Sc3Ga in P6_3/mmc by r²SCAN -> volume 21.1 Å³ per atom
FeSi-type RuGe(221) surface by r²SCAN (remark: may be polar) -> surface energy 1.90 J/m²
Ca4Ti4O11(1-11) surface in P1 by r²SCAN -> surface energy 1.12 J/m²
K2Fe4O7 in P-31m by r²SCAN+U -> shear modulus 59 GPa, Young's modulus 153 GPa
TlCr3S5 in C2/m by r²SCAN -> density 5.00 g/cm³, energy above competing phases -12 meV/atom, cohesive energy 4.02 eV/atom
NaSbI4 in C2/m by derived from diffusion Monte Carlo on cohesion (with LDA's fixed nodes) and from the RPA on formation and cohesion (on r²SCAN's orbitals) -> shortfall of the RPA's cohesive energy 0.10 eV per atom
quaternary Heusler MnFeCoGa by r²SCAN+DMFT at 600 K with a fixed double counting, paramagnetic -> paramagnet's gap by DMFT 0.0 eV, largest instantaneous local moment along one axis by DMFT 3.30 μB, paramagnet's largest lasting local moment along one axis by DMFT 3.02 μB
half-Heusler LiZnSb by r²SCAN -> volume 21.3 Å³ per atom